Relaxed structures from a DFT study of MoF5 adsorbed on Si-terminated Mo3Si(110) precovered with 5.2 I per nm²

They can include metastable forms and reference structures, such as a clean host or a free molecule. Learned potentials proposed many of the starting structures, and made any amorphous part.

A slab (F5I7Mo49Si24), relaxed in rev-vdW-DF2 with the first 32 atoms held:
85
Lattice="11.9807 0 0 -3.9936 11.2955 0 0 0 25" pbc="T T F"
Si 5.99 0 6
Si 9.984 1.412 6
Si 1.997 2.824 6
Si 5.99 4.236 6
Si -1.997 5.648 6
Si 1.997 7.06 6
Si 5.99 8.472 6
Si -1.997 9.884 6
Mo 0.499 0.706 6.865
Mo 3.494 0.706 6.865
Mo -0.499 3.53 6.865
Mo 8.486 3.53 6.865
Mo 4.493 6.354 6.865
Mo 7.488 6.354 6.865
Mo 0.499 9.178 6.865
Mo 3.494 9.178 6.865
Mo 7.987 0.706 7.729
Mo 5.99 2.118 7.729
Mo 3.994 3.53 7.729
Mo 1.997 4.942 7.729
Mo 0 6.354 7.729
Mo -1.997 7.766 7.729
Mo 7.987 9.178 7.729
Mo 5.99 10.589 7.729
Mo 1.498 2.118 8.594
Mo 10.483 2.118 8.594
Mo 6.489 4.942 8.594
Mo 9.485 4.942 8.594
Mo 2.496 7.766 8.594
Mo 5.491 7.766 8.594
Mo -1.498 10.589 8.594
Mo 1.498 10.589 8.594
Si 4 1.405 9.432
Si 0.001 4.24 9.445
Si 3.995 5.645 9.439
Si 7.984 7.065 9.444
Si 3.987 9.883 9.431
Si -3.989 11.287 9.427
Si 7.974 2.815 9.451
Si 0.009 8.498 9.471
Mo 9.413 0.644 10.303
Mo 6.546 0.792 10.334
Mo 5.462 3.451 10.312
Mo 2.542 3.625 10.305
Mo 1.425 6.3 10.322
Mo -1.483 6.406 10.274
Mo 6.571 9.249 10.312
Mo -2.533 9.072 10.357
Mo 2.003 0.718 11.103
Mo 0.007 2.123 11.099
Mo 9.969 3.494 11.122
Mo 6.002 6.375 11.12
Mo 3.989 7.772 11.097
Mo 7.971 4.93 11.168
Mo 2.001 9.192 11.211
Mo 0.013 10.604 11.21
Mo 4.399 1.994 12.064
Mo 0.435 4.806 12.124
Mo 3.582 5.134 12.085
Mo 4.391 10.472 12.053
Mo 7.642 10.765 12.07
Mo -0.465 7.809 12.15
Mo 7.594 2.28 12.31
Mo 8.375 7.591 12.253
Si 9.955 1.377 12.693
Si 2.019 2.898 12.694
Si 5.954 4.201 12.703
Si 9.973 5.599 12.68
Si 6.01 8.507 12.676
Si -2.04 9.939 12.743
Si 6.058 0.108 12.763
Si 2.034 7.009 12.754
Mo 0.544 9.251 13.922
F -0.6 7.627 14.24
F 2.063 7.67 14.349
F -1.444 10.178 14.339
F 1.777 10.996 14.407
I 11.438 0.618 14.734
I 4.805 5.373 14.741
I 4.723 9.439 14.744
I 3.324 1.979 14.781
I -0.714 4.677 14.781
I 8.292 7.547 15
I 7.702 2.418 15.066
F 0.562 9.285 15.813

A slab (F5I7Mo49Si24), relaxed in rev-vdW-DF2 with the first 32 atoms held:
85
Lattice="11.9807 0 0 -3.9936 11.2955 0 0 0 25" pbc="T T F"
Si 5.99 0 6
Si 9.984 1.412 6
Si 1.997 2.824 6
Si 5.99 4.236 6
Si -1.997 5.648 6
Si 1.997 7.06 6
Si 5.99 8.472 6
Si -1.997 9.884 6
Mo 0.499 0.706 6.865
Mo 3.494 0.706 6.865
Mo -0.499 3.53 6.865
Mo 8.486 3.53 6.865
Mo 4.493 6.354 6.865
Mo 7.488 6.354 6.865
Mo 0.499 9.178 6.865
Mo 3.494 9.178 6.865
Mo 7.987 0.706 7.729
Mo 5.99 2.118 7.729
Mo 3.994 3.53 7.729
Mo 1.997 4.942 7.729
Mo 0 6.354 7.729
Mo -1.997 7.766 7.729
Mo 7.987 9.178 7.729
Mo 5.99 10.589 7.729
Mo 1.498 2.118 8.594
Mo 10.483 2.118 8.594
Mo 6.489 4.942 8.594
Mo 9.485 4.942 8.594
Mo 2.496 7.766 8.594
Mo 5.491 7.766 8.594
Mo -1.498 10.589 8.594
Mo 1.498 10.589 8.594
Si 3.988 1.414 9.43
Si 7.971 2.818 9.446
Si 0.013 4.238 9.436
Si 3.991 5.649 9.446
Si 7.978 7.068 9.444
Si 3.994 9.877 9.438
Si -3.986 11.285 9.428
Si 0.011 8.495 9.468
Mo 9.42 0.639 10.297
Mo 6.539 0.774 10.312
Mo 5.434 3.466 10.307
Mo 2.559 3.64 10.331
Mo 1.439 6.293 10.339
Mo -1.474 6.413 10.272
Mo 6.563 9.241 10.316
Mo -2.536 9.073 10.355
Mo 2 0.72 11.102
Mo 0.005 2.126 11.106
Mo 9.983 3.507 11.1
Mo 7.986 4.942 11.124
Mo 3.987 7.765 11.114
Mo 5.992 6.353 11.163
Mo 1.997 9.202 11.193
Mo 0.009 10.611 11.209
Mo 4.402 1.985 12.064
Mo 7.599 2.219 12.146
Mo 0.426 4.792 12.115
Mo -0.481 7.833 12.144
Mo 4.392 10.481 12.064
Mo 7.621 10.774 12.073
Mo 3.663 5.157 12.242
Mo 8.366 7.591 12.252
Si 9.93 1.375 12.701
Si 2.019 2.889 12.693
Si 5.979 4.182 12.694
Si 9.967 5.601 12.668
Si 2.042 7.062 12.745
Si 6.008 8.513 12.687
Si -2.066 9.941 12.736
Si 6.074 0.111 12.768
Mo 0.484 9.313 13.918
F -0.612 7.657 14.234
F 1.997 7.807 14.31
F -1.518 10.192 14.344
F 1.778 11.024 14.419
I 11.433 0.624 14.756
I 3.34 1.931 14.761
I 7.258 3.276 14.836
I -0.675 4.719 14.773
I 4.728 9.405 14.755
I 3.893 5.521 14.977
I 8.267 7.497 14.998
F 0.492 9.353 15.81

A slab (F5I7Mo49Si24, net moment 1 μB), relaxed in rev-vdW-DF2 with the first 32 atoms held:
85
Lattice="11.9807 0 0 -3.9936 11.2955 0 0 0 25" pbc="T T F"
Si 5.99 0 6
Si 9.984 1.412 6
Si 1.997 2.824 6
Si 5.99 4.236 6
Si -1.997 5.648 6
Si 1.997 7.06 6
Si 5.99 8.472 6
Si -1.997 9.884 6
Mo 0.499 0.706 6.865
Mo 3.494 0.706 6.865
Mo -0.499 3.53 6.865
Mo 8.486 3.53 6.865
Mo 4.493 6.354 6.865
Mo 7.488 6.354 6.865
Mo 0.499 9.178 6.865
Mo 3.494 9.178 6.865
Mo 7.987 0.706 7.729
Mo 5.99 2.118 7.729
Mo 3.994 3.53 7.729
Mo 1.997 4.942 7.729
Mo 0 6.354 7.729
Mo -1.997 7.766 7.729
Mo 7.987 9.178 7.729
Mo 5.99 10.589 7.729
Mo 1.498 2.118 8.594
Mo 10.483 2.118 8.594
Mo 6.489 4.942 8.594
Mo 9.485 4.942 8.594
Mo 2.496 7.766 8.594
Mo 5.491 7.766 8.594
Mo -1.498 10.589 8.594
Mo 1.498 10.589 8.594
Si -0.002 0.007 9.446
Si 3.994 1.417 9.428
Si 7.983 2.826 9.429
Si 0.005 4.239 9.436
Si 3.978 5.628 9.449
Si 7.99 7.071 9.436
Si -0.012 8.47 9.429
Si 3.995 9.894 9.431
Mo 9.421 0.624 10.331
Mo 6.544 0.796 10.313
Mo 5.424 3.448 10.337
Mo 1.434 6.269 10.326
Mo -1.447 6.442 10.321
Mo -2.56 9.11 10.332
Mo 6.545 9.267 10.323
Mo 2.543 3.589 10.388
Mo 2.002 0.721 11.144
Mo 0.01 2.124 11.127
Mo 9.987 3.532 11.112
Mo 7.986 4.943 11.113
Mo 5.99 6.356 11.113
Mo 3.998 7.768 11.106
Mo 1.993 9.17 11.097
Mo -0.007 10.595 11.121
Mo 4.408 1.941 12.141
Mo 7.616 2.283 12.099
Mo 0.389 4.776 12.101
Mo 3.625 5.096 12.146
Mo 8.373 7.603 12.117
Mo -0.381 7.939 12.107
Mo 4.381 10.394 12.112
Mo 7.608 10.743 12.123
Si 2.009 11.291 12.649
Si 9.934 1.416 12.682
Si 5.954 4.247 12.702
Si -2.014 5.709 12.685
Si 1.931 7.074 12.679
Si 5.995 8.517 12.695
Si -2.047 9.874 12.722
Si 2.026 2.888 12.839
F 4.417 1.874 14.238
I 10.977 0.379 14.823
I 7.24 3.265 14.799
I -0.769 4.81 14.793
I 3.158 6.32 14.796
I 7.318 7.61 14.838
I -0.73 8.81 14.814
I 3.228 10.481 14.811
F 2.05 0.509 14.903
Mo 2.805 2.169 15.448
F 3.668 3.711 16.115
F 1.208 2.712 16.201
F 3.936 1.112 16.51
